| crystal | space group | method | remark | mixing enthalpy with respect to Pm Zr4FeNiAs2 and Pm Hf4FeNiAs2 [meV atom⁻¹] |
|---|---|---|---|---|
| Ni2Fe2Zr7HfAs4 | Cm, No. 8 | HSE06 | doubtful: it includes the strain energy of another functional's geometry | -3.655 |